Computed values

[GGA-PBEsol] CaInGaTe2S2 [P1]: G_Hill = 12.84 GPa, Hill Young's modulus EH = 32.24 GPa, ν_VRH = 0.256, polycrystalline P-wave velocity = 2.943 km/s, transverse sound velocity vt of the polycrystalline aggregate = 1.685 km/s
[GGA-PBEsol] Mg4CdZnO6 [P-3m1] (remark: without LO-TO splitting): highest-frequency Γ mode without LO–TO splitting = 643 cm^-1